First-principles data

A (100) slab of tetragonal PdRh2Si2 in P4/mbm (13.8 Å thick layer) was studied in HSE06, where its vacuum work function equals 4.72 eV.
A (010) slab of monoclinic Sn4Pd2La3 in C2/m (7.0 Å thick layer) was studied in vdW-DF-cx, where its vacuum work function equals 3.39 eV.
Within r²SCAN+SOC, a (10-10) slab of hexagonal RhSr6Sb2 in P-62m (15.0 Å thick layer) is found to have a vacuum work function of 2.39 eV.
Within LDA, a (110) slab of tetragonal Al5Cu3NiCo in P4mm (6.2 Å thick layer) is found to have a vacuum work function of 4.89 eV.
Within r²SCAN, a (010) slab of orthorhombic Al6Ni5Ru in Cmmm (18.4 Å thick layer) is found to have a vacuum work function of 4.90 eV.
The (100) surface of Pd2AgSn8 in C2/m (8.2 Å film) was studied in TM, where its vacuum work function equals 4.24 eV.
Li substituting for Ge (LiGe) (3-fold site) in a sheet of ordered GeSe0.5Te0.5 (25% Li doping) was studied in LDA (remark: doubtful), where its vacuum work function equals 4.60 eV.
Within PBEsol, a (001) slab of orthorhombic In5NiPd6 in Immm (19.4 Å thick layer) is found to have a vacuum work function of 4.46 eV.
A (110) slab of tetragonal AlRh2Ta in P4/mmm (6.1 Å thick layer) was studied in BEEF-vdW, where its vacuum work function equals 4.80 eV.
Within PBEsol+SOC, a (0001) slab of rhombohedral Al4Cu2Fe in R-3m (6.6 Å thick layer) is found to have a vacuum work function of 4.43 eV.
A (010) slab of monoclinic PtCs4O4 in C2/m (13.2 Å thick layer) was studied in LDA, where its vacuum work function equals 3.29 eV.
A (100) slab of orthorhombic AlPtCa in Pnma (3.5 Å thick layer) was studied in r²SCAN, where its vacuum work function equals 3.57 eV.
A (110) slab of cubic BiFeBa2O6 in Fm-3m (11.7 Å thick layer) was studied in r²SCAN+rVV10 (remark: not the ground state), where its vacuum work function equals 4.79 eV.
A (100) slab of tetragonal Ru2NpSi2 in I4/mmm (8.2 Å thick layer) was studied in r²SCAN, where its vacuum work function equals 4.38 eV.
Within PBEsol, the (110) surface of CoPd2Al3 in P4/mmm (8.2 Å film) is found to have a vacuum work function of 4.91 eV.
The (001) surface of PdNi4S8 in F-43m (14.2 Å film) was studied in WC, where its vacuum work function equals 5.31 eV.